Computed values

an O vacancy near the interface of SiO$_2$ on polar GaN surfaces (4.8 Å into the amorphous SiO2 from interface 2, the N face, (000-1), of GaN against SiO2, at a site bonded to 2 Si) was studied in DFT-HSE06 (remark: one site in one model; a metastable level; a nearby site is lower; a lower state of another sort isn't counted; this method missed its lab check), where its Fermi level position above the GaN VBM where the stable charge state changes between +2 and +1 equals 1.45 eV, its CTL (+2/+1) depth below the GaN CBM equals 1.76 eV, its +2/+1 CTL referenced to the VBM of amorphous SiO$_2$ equals 2.48 eV and its conduction band minimum of amorphous SiO$_2$ minus the (+2/+1) charge transition level equals 4.99 eV.
an interstitial H atom near the interface of Al$_2$O$_3$ with GaN(0001) (4.6 Å into the amorphous Al2O3 from interface 2, the N face, (000-1), of GaN against Al2O3, bonded to 1 O at charge +1, bonded to 1 Al at charge -1) was studied in DFT-HSE06 (remark: one site in one model; its depth differs with its charge; this method missed its lab check), where its Fermi level position above the GaN VBM where the stable charge state changes between +1 and -1 equals 2.87 eV, its CTL (+1/-1) depth below the GaN CBM equals 0.34 eV, its +1/-1 CTL referenced to the VBM of amorphous Al$_2$O$_3$ equals 3.83 eV and its conduction band minimum of amorphous Al$_2$O$_3$ minus the (+1/-1) charge transition level equals 1.61 eV.
interstitial H near the interface of Si3N4 on the polar faces of GaN (1.8 Å into the amorphous Si3N4 from interface 2, the N face, (000-1), of GaN against Si3N4, bonded to 1 N at charge +1, bonded to 1 Si at charge -1) was studied in DFT-r2SCAN (remark: one site in one model; one charge is only metastable; its depth differs with its charge; the same calculation in HSE06 missed its lab check), where its Fermi level position above the GaN VBM where the stable charge state changes between +1 and -1 equals 2.75 eV.